DFT (PBEsol) run on sodium magnesium trifluoride (NaMgF3) (No. 62), (001) surface plane, 8.0 Å film finished: γ_surf = 0.67 J m⁻²
WC run on InGaS3 (11-20) (No. 161), 12.7 Å film (remark: doubtful: it includes the strain energy of another functional's geometry) finished: γ_surf = 0.31 J m⁻²